DFT results

Formula; Space group; Theory; ε(0); measured
orthorhombic Bi2Se2S; Pnma, #62; r2SCAN and r2SCAN+rVV10; 69; -
WMoO4; Cmmm; PBEsol+U; 23; -
tetragonal Sc2Zr8O19; P-4m2, #115; DFT (r2SCAN); 46; -
orthorhombic MnSbO4; Cmmm, #65; r2SCAN+U and HSE06; 11; -
monoclinic VO(PO4) (vanadyl phosphate); C2/m, #12; r2SCAN and r2SCAN+rVV10; 12; -
tetragonal ZnIn2GeN4; I-42m, #121; DFT (r2SCAN); 12; -
Cs3LaI6; P42/m; r2SCAN and r2SCAN+rVV10; 8; -
PbC2O4; P-1; r2SCAN and r2SCAN+rVV10; 13; -
triclinic BaZn2(BO3)2; P-1, #2; DFT (r2SCAN); 12; -
hexagonal BaO (barium oxide); P63/mmc, #194; r2SCAN and r2SCAN+rVV10; 18; BaO (Fm-3m): static permittivity = 34 (298 K)
CeCuS2; P21/c; r2SCAN and PBEsol+U; 21; -
orthorhombic Sr2MnMoN4; Pmmn, #59; r2SCAN and HSE06; 16; -